Computed values

Ce-substituted HfO2 (monoclinic, P21/c) with a Ce cation fraction of 6.25%, epitaxially strained to the (001) plane of the polar phase at +2% biaxial strain, in its own lowest-energy orientation, single Hf30Ce2O64 SQS
functional: r²SCAN+rVV10
mean Z* of Ce: 5.42 e
mean Z* of Hf: 5.17 e
mean Z* of O: -2.59 e

monoclinic (P21/c) ZrO2 with Ce on 6.25% of the cation sites, clamped to the polar phase's (001) plane at -2% biaxial strain, in its own lowest orientation, one quasi-random Zr30Ce2O64 cell
functional: r²SCAN+rVV10
mean Z* of Ce: 5.59 e
mean Z* of Zr: 5.35 e
mean Z* of O: -2.68 e

ZrO2:Ce (Pca2₁, Ce on 12.5% of cation sites), (001) thin film under +2% biaxial strain, one quasirandom Zr28Ce4O64 supercell
functional: r²SCAN+rVV10
mean Z* of Ce: 5.54 e
mean Z* of Zr: 5.43 e
mean Z* of O: -2.72 e

Ce-substituted Hf0.5Zr0.5O2 (monoclinic, P21/c) with a Ce cation fraction of 6.25%, epitaxially strained to the (001) plane of the polar phase at -2% biaxial strain, in its own lowest-energy orientation, single Hf15Zr15Ce2O64 SQS
functional: r²SCAN+rVV10
mean Z* of Ce: 5.55 e
mean Z* of Hf: 5.23 e
mean Z* of Zr: 5.29 e
mean Z* of O: -2.64 e